Calculated properties

The reaction O-H* + MoCl5 → O-MoCl4* + HCl at a full inhibitor layer of trimethoxy(propyl)silane (bound by Si(nPr)(OMe)3 + H* → SiC5H13O2* + CH4O; 1.8 per nm²), less one molecule per cell, on O-covered TiN(111) (1 ML O in the sites the next N layer would occupy), 1/3 of the O carrying H (1.62 nm² supercell, gas pressure 10 Pa) was studied in transition-state theory on r2SCAN+rVV10 (remark: not checked against measurements; each molecule is taken to wait as the bound ion; the adsorbed precursor is ionized, so this holds only at about one per cell; with estimated vibrations), where its Arrhenius activation energy of the reaction from the adsorbed state at 400 °C equals 0.50 eV, its log10 of the attempt frequency for reaction from the adsorbed state in s⁻¹ at 400 °C equals 13.4 and its lg(k/s⁻¹) for the reaction starting from the adsorbed state, 400 °C equals 9.6.

Within transition-state theory on optB88-vdW//r2SCAN+rVV10, the reaction [C2H5O]* + Ru(tmm)(CO)3 → [C2H5O]Ru(tmm)(CO)2* + CO (Ru(tmm)(CO)3 = tricarbonyl(trimethylenemethane)ruthenium) at a full inhibitor layer of ethanol (bound by EtOH + OH* → C2H5O* + H2O; 4.1 per nm²) on amorphous TiO2 with 4.1 OH per nm² (1.46 nm² cell, gas at 10 Pa) (remark: not checked against measurements; an unconfirmed saddle; one patch of a glass that a learned potential made; with estimated vibrations) is found to have an Arrhenius activation energy of the reaction from the adsorbed state at 250 °C of 1.58 eV, a lg(k/s⁻¹) for the reaction starting from the adsorbed state, 250 °C of -2.4, a common logarithm of the rate coefficient for the reverse process (per second) at 250 °C of 9.7 and a log10 of the reaction probability per impingement at T = 250 °C of -12.9.

Within transition-state theory on ωB97M-V//r2SCAN+rVV10, the reaction [C5H13O2Si]* + Mo(cht)(CO)3 → [C5H13O2Si]Mo(cht)(CO)2* + CO (Mo(cht)(CO)3 = tricarbonyl(cycloheptatriene)molybdenum) at a full inhibitor layer of trimethoxy(propyl)silane (bound by Si(nPr)(OMe)3 + H* → SiC5H13O2* + CH4O; 2.8 per nm²) on amorphous SiO2 with 4.1 OH per nm² (1.45 nm² cell, gas at 10 Pa) (remark: not checked against measurements; an unconfirmed saddle; one patch of a glass that a learned potential made; the slab has a lower form; with estimated vibrations) is found to have an Arrhenius activation energy of the reaction from the adsorbed state at 250 °C of 1.56 eV, a lg(k/s⁻¹) for the reaction starting from the adsorbed state, 250 °C of -2.5, a common logarithm of the rate coefficient for the reverse process (per second) at 250 °C of 10.0 and a log10 of the reaction probability per impingement at T = 250 °C of -15.2.

Within transition-state theory on r2SCAN+rVV10, the reaction N-H* + Ru(tmm)(CO)3 → N-Ru(CO)3(tmm·H)* (Ru(tmm)(CO)3 = tricarbonyl(trimethylenemethane)ruthenium) at a full inhibitor layer of butylamine (bound by BuNH2 → C4H11N*; 1.7 per nm²) on amorphous Si3N4 with 4.3 NH2 and 4.3 NH per nm² (1.16 nm² cell, gas at 10 Pa) (remark: not checked against measurements; a higher saddle may lie on the way; an unconfirmed saddle; its edge-sharing tetrahedra may be unusually reactive; one patch of a glass that a learned potential made; the slab has a lower form; with estimated vibrations) is found to have an Arrhenius activation energy of the reaction from the adsorbed state at 250 °C of 1.25 eV, a log10 of the attempt frequency for reaction from the adsorbed state in s⁻¹ at 250 °C of 12.3, a lg(k/s⁻¹) for the reaction starting from the adsorbed state, 250 °C of 0.3 and a log10(forward TOF / s⁻¹) at 250 °C, without the back reaction of -6.7.

Within transition-state theory on rev-vdW-DF2//r2SCAN+rVV10, the reaction HfCp(NMe2)3 → C11H22HfN3* + H* (by C-H scission; HfCp(NMe2)3 = (cyclopentadienyl)tris(dimethylamido)hafnium) at a full inhibitor layer of methanethiol (bound by MeSH → CH3S* + ½ H2; 8.1 per nm²) on bare W(110) (1.48 nm² cell, gas at 10 Pa) (remark: not checked against measurements; with estimated vibrations) is found to have an Arrhenius activation energy of the reaction from the adsorbed state at 250 °C of 3.40 eV, a lg(k/s⁻¹) for the reaction starting from the adsorbed state, 250 °C of -24.5 and a log10 of the reaction probability per impingement at T = 250 °C of -38.7.

Within transition-state theory on rev-vdW-DF2//r2SCAN+rVV10, the reaction [C4H7O]* + Ru(PhEt)(Et-chd) → [C4H7O]Ru(PhEt)* + Et-chd (Ru(PhEt)(Et-chd) = (1-ethyl-1,4-cyclohexadiene)(ethylbenzene)ruthenium) at a full inhibitor layer of butanal (bound by butanal → C4H7O* + ½ H2; 3.8 per nm²) on bare Ru(0001) (1.57 nm² cell, gas at 10 Pa) (remark: not checked against measurements; from a constrained structure, not a true saddle; with estimated vibrations) is found to have an Arrhenius activation energy of the reaction from the adsorbed state at 250 °C of 2.25 eV, a lg(k/s⁻¹) for the reaction starting from the adsorbed state, 250 °C of -6.6 and a log10 of the reaction probability per impingement at T = 250 °C of -19.3.

Within transition-state theory on r2SCAN+rVV10, the reaction [C2F3O2]* + Ru(tmm)(CO)3 → [C2F3O2]Ru(tmm)(CO)2* + CO (Ru(tmm)(CO)3 = tricarbonyl(trimethylenemethane)ruthenium) at a full inhibitor layer of CF3COOH (bound by CF3COOH → C2O2F3* + ½ H2; 6.1 per nm²) on bare Cu(111) (1.48 nm² cell, gas at 10 Pa) (remark: not checked against measurements; a higher saddle may lie on the way; a spectator ligand has slipped on or left its metal; with estimated vibrations) is found to have an Arrhenius activation energy of the reaction from the adsorbed state at 250 °C of 2.66 eV, a log10 of the attempt frequency for reaction from the adsorbed state in s⁻¹ at 250 °C of 13.0, a lg(k/s⁻¹) for the reaction starting from the adsorbed state, 250 °C of -12.6, a common logarithm of the rate coefficient for the reverse process (per second) at 250 °C of 10.8 and a log10 of the reaction probability per impingement at T = 250 °C of -28.0.

The reaction [C6H6N]* + MoO2Cl2 → Cl* + [C6H6N]MoO2Cl at a full inhibitor layer of aniline (bound by aniline + OH* → C6H6N* + H2O; 4.5 per nm²) on amorphous Al$_{2}$O$_{3}$ film surface with an areal OH density of 7.2/nm² (1.11 nm² supercell, gas pressure 10 Pa) was studied in transition-state theory on rev-vdW-DF2//r2SCAN+rVV10 (remark: not checked against measurements; from a constrained structure, not a true saddle; one patch of a glass that a learned potential made; the constraint may raise the top; the slab has a lower form; with estimated vibrations), where its Arrhenius activation energy of the reaction from the adsorbed state at 400 °C equals 1.53 eV, its lg(k/s⁻¹) for the reaction starting from the adsorbed state, 400 °C equals 0.9 and its log10 of the reaction probability per impingement at T = 400 °C equals -14.7.

The reaction O-H* + HfCp(NMe2)3 → O-Hf(C5H5)(NMe2)2* + HNMe2 (HfCp(NMe2)3 = (cyclopentadienyl)tris(dimethylamido)hafnium) at a full inhibitor layer of 3-hexyne (bound by hexyne + H* → C6H11*; 2.5 per nm²), less one molecule per cell, on amorphous HfO$_{2}$ film surface with an areal OH density of 6.7/nm² (1.19 nm² supercell, gas pressure 10 Pa) was studied in transition-state theory on ωB97M-V//r2SCAN+rVV10 (remark: not checked against measurements; one patch of a glass that a learned potential made; with estimated vibrations), where its Arrhenius activation energy of the reaction from the adsorbed state at 250 °C equals 0.69 eV, its lg(k/s⁻¹) for the reaction starting from the adsorbed state, 250 °C equals 4.8 and its log10 of the reaction probability per impingement at T = 250 °C equals -3.6.

The reaction Hf(NMe2)4 → C8H23HfN4* + H* (by C-H scission; Hf(NMe2)4 = tetrakis(dimethylamido)hafnium) at a full inhibitor layer of pyridine (bound by pyridine → C5H4N* + ½ H2; 4.6 per nm²), less one molecule per cell, on Mo (110), bare (1.54 nm² supercell, gas pressure 10 Pa) was studied in transition-state theory on r2SCAN+rVV10 (remark: not checked against measurements; with estimated vibrations), where its Arrhenius activation energy of the reaction from the adsorbed state at 250 °C equals 0.77 eV, its log10 of the attempt frequency for reaction from the adsorbed state in s⁻¹ at 250 °C equals 9.1, its lg(k/s⁻¹) for the reaction starting from the adsorbed state, 250 °C equals 1.6, its common logarithm of the rate coefficient for the reverse process (per second) at 250 °C equals 7.1 and its log10 of the reaction probability per impingement at T = 250 °C equals -11.6.

Within transition-state theory on HSE06-D3(BJ)//r2SCAN+rVV10, the reaction O-H* + HfCl4 → O-HfCl3* + HCl on hydroxylated monoclinic ZrO2(-111), with 4.5 bridging OH per nm² (1.33 nm² cell, gas at 10 Pa) (remark: r2SCAN+rVV10 missed its lab check on sticking probabilities; a higher saddle may lie on the way; an unconfirmed saddle; includes a rearrangement of the surface; the saddle covers only part of the step; the saddle may be that of another motion; with estimated vibrations) is found to have an Arrhenius activation energy of the reaction from the adsorbed state at 250 °C of 1.08 eV and a lg(k/s⁻¹) for the reaction starting from the adsorbed state, 250 °C of 2.8.

The reaction OH* + EtOH → OEt* + H2O (EtOH = ethanol) on amorphous WO3 with 4.1 OH per nm² (a model of tungsten's native oxide) (1.46 nm² cell, gas at 10 Pa) was studied in transition-state theory on ωB97M-V//r2SCAN+rVV10 (remark: r2SCAN+rVV10 missed its lab check on sticking probabilities; one patch of a glass that a learned potential made), where its Arrhenius activation energy of the reaction from the adsorbed state at 250 °C equals 1.33 eV, its lg(k/s⁻¹) for the reaction starting from the adsorbed state, 250 °C equals 0.2, its common logarithm of the rate coefficient for the reverse process (per second) at 250 °C equals 8.5 and its log10 of the reaction probability per impingement at T = 250 °C equals -10.3.

The reaction MoO2Cl* + H2 → MoHO2* + HCl on amorphous MoO3 with 4.1 OH per nm² (a model of molybdenum's native oxide), carrying the product of O-H* + MoO2Cl2 → O-MoO2Cl* + HCl (1.46 nm² supercell, gas pressure 10 Pa) was studied in transition-state theory on rev-vdW-DF2//r2SCAN+rVV10 (remark: not checked against measurements; an approximate top, which may be no true saddle; one patch of a glass that a learned potential made; the precursor's own reaction is doubtful; with estimated vibrations), where its Arrhenius activation energy of the reaction from the adsorbed state at 250 °C equals 1.24 eV, its lg(k/s⁻¹) for the reaction starting from the adsorbed state, 250 °C equals -2.6, its common logarithm of the rate coefficient for the reverse process (per second) at 250 °C equals 10.0 and its log10 of the reaction probability per impingement at T = 250 °C equals -14.6.